According to rev-vdW-DF2, the elementary step N$_2$H$_4$* → 2 NH$_2$* over Mo(321) in the presence of 1.8 coadsorbed acac ligands per nm² (1.67 nm² cell, acac: acetylacetonate) (remark: this method missed its lab check on clean surfaces' barriers; the layer has a lower arrangement that the search missed; any barrier to entering the layer is left out) has an apparent activation barrier, referenced to the gas-phase reactant of -1.61 eV.
At the RPBE//rev-vdW-DF2 level, the reaction Ru(cymene)(chd)* → Ru(cyclo[C(CH(CH2)(CH3))CHCHC(CH3)CHCH])(chd)* + H* on Ru(10-15) precovered with 11.8 H per nm² (1.69 nm² cell, chd: 1,3-cyclohexadiene, cymene: p-cymene) (remark: the barrier may be far too high, as the path may not begin at the reactant's lowest pose) shows an apparent activation barrier, referenced to the gas-phase reactant of 1.76 eV and a transition-state destabilization relative to the clean surface, both energies referenced to the gas (positive = less stable) of 2.80 eV.
According to rev-vdW-DF2, the elementary step *SiH$_2$I$_2$ → *SiHI$_2$ + *H on Si-terminated C54-TiSi$_2$(111) in the presence of 3.7 preadsorbed N(CH$_3$)$_2$ per nm² (1.36 nm² cell) (remark: this method missed its lab check on clean surfaces' barriers) has an apparent activation barrier, referenced to the gas-phase reactant of 0.57 eV.
According to RPBE//rev-vdW-DF2, the reaction Ir(MeCp)(cod)* → Ir(cod)* + (MeCp)* on Ir(111) precovered with 1.2 (MeCp) per nm² (1.61 nm² cell, cod: 1,5-cyclooctadiene) (remark: the path may rise further; any barrier to entering the layer is left out; only an estimate, as no saddle converged) has an apparent activation barrier, referenced to the gas-phase reactant of 2.69 eV.
At the rev-vdW-DF2 level, SiHCl$_3$* → SiHCl$_2$* + Cl* over Si-terminated tetragonal MoSi$_2$(112) in the presence of 4.0 PF$_3$ per nm² (1.24 nm² cell) (remark: this method missed its lab check on clean surfaces' barriers; the layer has a lower arrangement that the search missed; the search may have missed a lower arrangement of the layer; any barrier to entering the layer is left out; only an estimate, as no saddle converged) shows an apparent activation barrier, referenced to the gas-phase reactant of 0.24 eV.
At the rev-vdW-DF2 level, the reaction (CH3)2NNH2* → N(CH3)2* + NH2* on Rh(111) precovered with 9.9 CO per nm² (1.01 nm² cell) (remark: this method missed its lab check on clean surfaces' barriers; the surface itself rearranges; the layer rearranges into a higher form than its reference, and a lower one may exist; any barrier to entering the layer is left out; the saddle is mainly another motion than the bond's breaking) shows an apparent activation barrier, referenced to the gas-phase reactant of -0.05 eV.
At the optB88-vdW//rev-vdW-DF2 level, the surface reaction AlH(CH$_3$)$_2$* → Al(CH$_3$)$_2$* + H* on the (110) face of NiAl with mixed Al–Ni termination and 2.4 preadsorbed OCH(CH3)CH2N(CH3)2 per nm² (1.64 nm² cell, dmap: 1-dimethylamino-2-propoxide) (remark: the same calculation in rev-vdW-DF2 missed its lab check on clean surfaces' barriers; the layer has a lower arrangement that the search missed; any barrier to entering the layer is left out; only an estimate, as no saddle converged; the top lies below the separated reactants or products) shows an apparent activation barrier, referenced to the gas-phase reactant of -1.82 eV.
According to r²SCAN+rVV10//rev-vdW-DF2, the reaction Ni(dmap)2* → Ni(dmap)* + dmap* on Ni/Si-terminated NiSi(111) precovered with 2.6 N(CH3)2 per nm² (1.54 nm² cell, dmap: 1-dimethylamino-2-propoxide) (remark: the same calculation in rev-vdW-DF2 missed its lab check on clean surfaces' barriers; the layer rearranges into a higher form than its reference, and a lower one may exist; any barrier to entering the layer is left out) has an apparent activation barrier, referenced to the gas-phase reactant of -2.54 eV.